Computed values

## amorphous Ga-Zn oxide (Ga:Zn = 5:1), O vacancy (charge +1; the missing O was bonded to 2 Ga and 1 Zn; nearest metals Ga at 1.6 Å, Zn at 2.0 Å, Ga at 2.5 Å, Ga at 2.8 Å and Ga at 3.2 Å)
hybrid DFT (HSE06) results
remark: not checked against measurements; a learned potential made the glass
ΔE vs. the mean of the q+1 and q−1 charge states (state q never stable if ΔE > 0): 0.79 eV

## amorphous In2O3 (a-In2O3), O vacancy holding one H (charge 0; as H on metal; the missing O was bonded to 3 In; nearest metals In at 1.6 Å, In at 2.1 Å, In at 2.4 Å, In at 3.1 Å and In at 3.8 Å)
hybrid DFT (HSE06) results
remark: not checked against measurements; a learned potential made the glass
ΔE vs. the mean of the q+1 and q−1 charge states (state q never stable if ΔE > 0): 1.88 eV

## indium zinc oxide (amorphous, 1 In per 5 Zn), O vacancy (charge +1; the missing O was bonded to 1 In and 3 Zn; nearest metals Zn at 1.7 Å, Zn at 2.3 Å, Zn at 2.4 Å, In at 2.6 Å and Zn at 3.3 Å)
hybrid DFT (HSE06) results
remark: not checked against measurements; a learned potential made the glass
ΔE vs. the mean of the q+1 and q−1 charge states (state q never stable if ΔE > 0): 0.84 eV

## amorphous Ga-Zn oxide (Ga:Zn = 1:2), O vacancy (charge +1; the missing O was bonded to 1 Ga and 2 Zn; nearest metals Ga at 1.8 Å, Zn at 2.1 Å, Zn at 2.3 Å, Zn at 3.2 Å and Ga at 3.4 Å)
hybrid DFT (HSE06) results
remark: not checked against measurements; a learned potential made the glass; it may ionize in a larger cell
ΔE vs. the mean of the q+1 and q−1 charge states (state q never stable if ΔE > 0): 0.62 eV